When N on O's site in rutile SnO2 (space group P42/mnm) (net spin 1 μB at charge +4 and 2 μB at charge +3, in a metastable form at charge +3) is calculated with DFT-r2SCAN (remark: it has rearranged away from the named sites; the same atoms are lower as another defect; one charge is never the lowest (negative U); such barriers missed their lab check, and real ones can be far lower), the height of the crossing point above the initial-state minimum in the configuration coordinate diagram, hole capture at q = +3 is 0.08 eV.
We ran HISS on an oxygen divacancy in monoclinic HfO<sub>2</sub> (space group P2<sub>1</sub>/c, no. 14) (first O site 4-coordinate by Hf, mean 2.20 Å, second O site 4-coordinate by Hf, mean 2.20 Å, spin-only moments 0 μB (charge 0) and 1 μB (charge -1), charge 0 in a higher-lying local minimum) (remark: such barriers missed their lab check, and real ones can be far lower) and found that its electron capture barrier E<sub>b</sub> (classical, CCD, initial charge state q = 0) is 0.02 eV and its E<sub>b</sub> (Marcus), electron capture, q = 0 is 0.02 eV.
When Sn on Ga's site next to a vacancy of O in beta-Ga2O3 (space group C2/m) (on the Ga site with 4 O neighbours at a mean 1.84 Å and the O site with 3 Ga neighbours at a mean 1.91 Å, net spin 1 μB at charge +2 and 0 μB at charge +1, in a metastable form at charge +2) is calculated with DD-r²SCAN (remark: one charge is never the lowest (negative U); the pair isn't bound at some charges; the host also self-traps holes; such barriers missed their lab check, and real ones can be far lower), the height of the crossing point above the initial-state minimum in the configuration coordinate diagram, hole capture at q = +1 is 0.21 eV and the Marcus barrier height for hole trapping at the defect with charge +1 is 0.14 eV.
We ran HISS on substitutional copper on the magnesium site in B1 MgO (total magnetic moment 1 μB for q = 0 and 0 μB for q = -1) (remark: such barriers missed their lab check, and real ones can be far lower) and found that its electron capture barrier E<sub>b</sub> (classical, CCD, initial charge state q = 0) is 0.61 eV, its E<sub>b</sub> (Marcus), electron capture, q = 0 is 0.61 eV and its Marcus barrier height for hole trapping at the defect with charge -1 is 1.36 eV.
When Si on Hf's site next to a vacancy of O in HfZrO4 (space group Pc) (on the O site with 2 Hf + 1 Zr neighbours at a mean 2.11 Å, net spin 1 μB at charge +1 and 0 μB at charge 0, in a metastable form at charge +1) is calculated with DD-r²SCAN (remark: it has rearranged away from the named sites; one charge is never the lowest (negative U); such barriers missed their lab check, and real ones can be far lower), the electron capture barrier E<sub>b</sub> (classical, CCD, initial charge state q = +1) is 0.53 eV and the E<sub>b</sub> (Marcus), electron capture, q = +1 is 0.45 eV.
When the complex formed by a nitrogen monovacancy and substitutional gallium on the aluminum site in wurtzite AlN (space group P6<sub>3</sub>mc, no. 186) (total magnetic moment 0 μB for q = +3 and 1 μB for q = +2) is calculated with DFT-HSE06 (remark: such barriers missed their lab check, and real ones can be far lower), the height of the crossing point above the initial-state minimum in the configuration coordinate diagram, hole capture at q = +2 is 0.02 eV and the Marcus barrier height for hole trapping at the defect with charge +2 is 0.02 eV.
When substitutional gold on the indium site in c-In<sub>2</sub>O<sub>3</sub> (at the In site with 6 O neighbors (average distance 2.18 Å), spin moment 1 μB in the +1 charge state and 0 μB in the 0 charge state, with the 0 charge state in a metastable structure) is calculated with DD-r²SCAN (remark: one charge is never the lowest (negative U); the host also self-traps holes; from an extrapolated curve; such barriers missed their lab check, and real ones can be far lower), the height of the crossing point above the initial-state minimum in the configuration coordinate diagram, hole capture at q = 0 is 0.23 eV.
When substitutional yttrium on the zirconium site in monoclinic ZrO<sub>2</sub> (space group P2<sub>1</sub>/c, no. 14) (total spin moment of 2 μB in the +1 charge state and 1 μB in the 0 charge state, with a metastable structure in the 0 charge state) is calculated with DFT-HSE06 (remark: the same atoms are lower as another defect; the host also self-traps holes; from an extrapolated curve; such barriers missed their lab check, and real ones can be far lower), the height of the crossing point above the initial-state minimum in the configuration coordinate diagram, hole capture at q = 0 is 0.11 eV and the Marcus barrier height for hole trapping at the defect with charge 0 is 0.12 eV.
We ran DFT-HSE06 on vanadium (V, which isn't a vacancy) on Si's site in Si2N2O (space group Cmc21) (net spin 1 μB at charge 0 and 2 μB at charge -1) (remark: such barriers missed their lab check, and real ones can be far lower) and found that its electron capture barrier E<sub>b</sub> (classical, CCD, initial charge state q = 0) is 1.61 eV, its E<sub>b</sub> (Marcus), electron capture, q = 0 is 1.49 eV, its height of the crossing point above the initial-state minimum in the configuration coordinate diagram, hole capture at q = -1 is 1.58 eV and its Marcus barrier height for hole trapping at the defect with charge -1 is 1.46 eV.
We ran DFT-r2SCAN on B on Si's site next to a vacancy of N in beta-Si3N4 (space group P63/m) (on the N site with 3 Si neighbours at a mean 1.73 Å, net spin 1 μB at charge +1 and 0 μB at charge 0) (remark: one charge is never the lowest (negative U); such barriers missed their lab check, and real ones can be far lower) and found that its electron capture barrier E<sub>b</sub> (classical, CCD, initial charge state q = +1) is 1.85 eV.
When the complex formed by tellurium on a lattice site and platinum on a lattice site in diamond cubic Si (total magnetic moment 0 μB for q = +2 and 1 μB for q = +1) is calculated with HISS (remark: from an extrapolated curve; such barriers missed their lab check, and real ones can be far lower), the electron capture barrier E<sub>b</sub> (classical, CCD, initial charge state q = +2) is 1.44 eV.
We ran HISS on the complex formed by interstitial hydrogen and substitutional magnesium on the aluminum site in corundum (Al<sub>2</sub>O<sub>3</sub>) (total spin moment of 1 μB in the -1 charge state and 0 μB in the -2 charge state, with a metastable structure in the -1 charge state) (remark: one charge is never the lowest (negative U); the pair isn't bound at some charges; such barriers missed their lab check, and real ones can be far lower) and found that its electron capture barrier E<sub>b</sub> (classical, CCD, initial charge state q = -1) is 0.08 eV, its E<sub>b</sub> (Marcus), electron capture, q = -1 is 0.06 eV and its Marcus barrier height for hole trapping at the defect with charge -2 is 0.93 eV.
When the complex formed by a gallium monovacancy and substitutional beryllium on the gallium site in wurtzite GaN (space group P6<sub>3</sub>mc, no. 186) (total magnetic moment 2 μB for q = 0 and 3 μB for q = -1) is calculated with DFT-HSE06 (remark: the same atoms are lower as another defect; may be a broken-symmetry spin state; the spin is unsure; the carrier's state changes on the way, so the curve is extrapolated; the carrier changes its orbital on the way; from an extrapolated curve; such barriers missed their lab check, and real ones can be far lower), the electron capture barrier E<sub>b</sub> (classical, CCD, initial charge state q = 0) is 2.01 eV.
When interstitial hydrogen in cubic Y<sub>2</sub>O<sub>3</sub> (total magnetic moment 0 μB for q = +1 and 1 μB for q = 0) is calculated with DFT-HSE06 (remark: one charge is never the lowest (negative U); from an extrapolated curve; such barriers missed their lab check, and real ones can be far lower), the electron capture barrier E<sub>b</sub> (classical, CCD, initial charge state q = +1) is 0.10 eV and the E<sub>b</sub> (Marcus), electron capture, q = +1 is 0.11 eV.
When Mg on Si's site next to interstitial C in 4H-SiC (space group P63mc) (on the quasi-cubic site of Si, net spin 1 μB at charge +1 and 0 μB at charge 0, in a metastable form at charge +1) is calculated with DFT-r2SCAN (remark: one charge would lose its carrier to a band; such barriers missed their lab check, and real ones can be far lower), the height of the crossing point above the initial-state minimum in the configuration coordinate diagram, hole capture at q = 0 is 0.06 eV and the Marcus barrier height for hole trapping at the defect with charge 0 is 0.06 eV.
When substitutional germanium on the zinc site in zinc-blende ZnTe (total magnetic moment 1 μB for q = +1 and 0 μB for q = 0) is calculated with HISS (remark: such barriers missed their lab check, and real ones can be far lower), the electron capture barrier E<sub>b</sub> (classical, CCD, initial charge state q = +1) is 1.46 eV, the E<sub>b</sub> (Marcus), electron capture, q = +1 is 1.57 eV, the height of the crossing point above the initial-state minimum in the configuration coordinate diagram, hole capture at q = 0 is 0.67 eV and the Marcus barrier height for hole trapping at the defect with charge 0 is 0.43 eV.
We ran DD-r²SCAN on substitutional palladium on the gallium site in zinc-blende GaAs (space group F-43m, no. 216) (total magnetic moment 2 μB for q = +1 and 3 μB for q = 0) (remark: the spin is unsure; from an extrapolated curve; such barriers missed their lab check, and real ones can be far lower) and found that its height of the crossing point above the initial-state minimum in the configuration coordinate diagram, hole capture at q = 0 is 0.03 eV.
When C on O's site in hexagonal La2O3 (space group P-3m1) (net spin 0 μB at charge +6 and 1 μB at charge +5, in a metastable form at charge +5) is calculated with DFT-HSE06 (remark: it has rearranged away from the named sites; one charge is never the lowest (negative U); an unsure charge correction; one vibration describes it poorly; from an extrapolated curve; such barriers missed their lab check, and real ones can be far lower), the electron capture barrier E<sub>b</sub> (classical, CCD, initial charge state q = +6) is 0.16 eV.
We ran HISS on a vacancy of In next to interstitial H in InGaZnO4 (space group P2/m) (with its cations ordered, on the In site with 6 O neighbours at a mean 2.19 Å, net spin 1 μB at charge +1 and 0 μB at charge 0) (remark: one charge is never the lowest (negative U); such barriers missed their lab check, and real ones can be far lower) and found that its electron capture barrier E<sub>b</sub> (classical, CCD, initial charge state q = +1) is 0.02 eV, its E<sub>b</sub> (Marcus), electron capture, q = +1 is 0.02 eV and its Marcus barrier height for hole trapping at the defect with charge 0 is 0.02 eV.
When substitutional magnesium on the copper site in cuprite (Cu<sub>2</sub>O) (total spin moment of 1 μB in the 0 charge state and 0 μB in the -1 charge state, with a metastable structure in the -1 charge state) is calculated with DD-r²SCAN (remark: it has rearranged away from the named sites; such barriers missed their lab check, and real ones can be far lower), the electron capture barrier E<sub>b</sub> (classical, CCD, initial charge state q = 0) is 0.00 eV and the E<sub>b</sub> (Marcus), electron capture, q = 0 is 0.00 eV.
We ran DFT-HSE06 on substitutional manganese on the titanium site in anatase (TiO<sub>2</sub>) (total magnetic moment 2 μB for q = +1 and 3 μB for q = 0) (remark: the same atoms are lower as another defect; the spin is unsure; may be a broken-symmetry spin state; the host also self-traps holes; from an extrapolated curve; such barriers missed their lab check, and real ones can be far lower) and found that its height of the crossing point above the initial-state minimum in the configuration coordinate diagram, hole capture at q = 0 is 0.06 eV and its Marcus barrier height for hole trapping at the defect with charge 0 is 0.06 eV.
We ran DFT-r2SCAN on Pt on Ti's site in tetragonal SrTiO3 (space group I4/mcm) (net spin 1 μB at charge +1 and 0 μB at charge 0) (remark: depends on the cell's size; may include a distortion of the host itself; such barriers missed their lab check, and real ones can be far lower) and found that its electron capture barrier E<sub>b</sub> (classical, CCD, initial charge state q = +1) is 0.69 eV.
When a boron monovacancy in h-BN (space group P6<sub>3</sub>/mmc, no. 194) (total magnetic moment 1 μB for q = 0 and 2 μB for q = -1) is calculated with DFT-r2SCAN (remark: may be a broken-symmetry spin state; such barriers missed their lab check, and real ones can be far lower), the height of the crossing point above the initial-state minimum in the configuration coordinate diagram, hole capture at q = -1 is 0.30 eV and the Marcus barrier height for hole trapping at the defect with charge -1 is 0.28 eV.
When the complex formed by interstitial lithium and substitutional carbon on the oxygen site in α-quartz SiO<sub>2</sub> (total spin moment of 1 μB in the +2 charge state and 2 μB in the +1 charge state, with a metastable structure in the +2 charge state) is calculated with DFT-r2SCAN (remark: one charge is never the lowest (negative U); it has rearranged away from the named sites; the pair isn't bound at some charges; one vibration describes it poorly; such barriers missed their lab check, and real ones can be far lower), the height of the crossing point above the initial-state minimum in the configuration coordinate diagram, hole capture at q = +1 is 0.36 eV.